Calculated properties

| formula | symmetry | system | method | remark | CBM depth below vacuum [eV] |
|---|---|---|---|---|---|
| 14H-PbI2 | P3m1 | sheet, 4 layers | HISS | - | 3.75 |
| As1 B5 P2 Sb2 | Imm2, #44 | (010) surface plane, film 6.8 angstroms in thickness | DFT-PBEsol | - | 4.83 |
| Al1 In4 P1 Sb4 | Imm2, #44 | (010) surface plane, film 11.2 angstroms in thickness | DFT-r2SCAN | - | 3.96 |
| As4 Ga4 Hg1 S1 | R3m, #160 | (11-20) surface plane, film 6.0 angstroms in thickness | HSEsol | - | 4.49 |
| Ag2TeS2Se | Cmc21 | (010) surface, 4.2 Å film | DFT-HSE06 | - | 3.63 |
| Hf1 Te2 | R-3m, #166 | 2D form, 1 monolayer | HSE12 | doubtful | 4.59 |
| Ga2 Ge1 Se1 | I-42d, #122 | (110) surface plane, film 10.1 angstroms in thickness | OFR2 | - | 3.98 |
| Be1 Cd1 O2 | I-42d, #122 | (110) surface plane, film 9.8 angstroms in thickness | DFT (LDA) | - | 4.55 |
| K1 P1 Zn1 | P6_3/mmc, #194 | (11-20) surface plane, film 6.1 angstroms in thickness | DFT-HSE06 | - | 2.55 |
| In2ZrF6 | C2/m | (010) surface, 11.6 Å film | BEEF-vdW | - | 3.49 |
| SrCuInS3 | P21/m | (001) surface, 8.1 Å film | r²SCAN+D3(BJ)-ATM | - | 4.07 |
| F1 Lu1 S1 | R-3m, #166 | (11-20) surface plane, film 7.8 angstroms in thickness | MS-PBEl | - | 2.57 |